LAK on r2SCAN geometries predicts that an O atom (bonded to 1 Ga and 3 Zn; 3.66 Å from the defect) at interstitial H (charge -1; as a hydroxyl; nearest metals Zn at 2.6 Å, Zn at 2.7 Å, In at 2.7 Å, In at 2.9 Å and Zn at 3.4 Å) in amorphous InGaZnO4 (remark: such values missed their lab check; a learned potential made the glass; it may ionize in a larger cell; metals trap two of the electrons, and in HSE06 such forms are almost never as stable as charge +1) has an electric quadrupole coupling constant C_Q of the O-17 nucleus of 1.88 MHz.